Simulation summary

[DFT (r2SCAN)] ZnGeO3 (C2/c, no. 15): hydrostatic bulk modulus = 84.1 GPa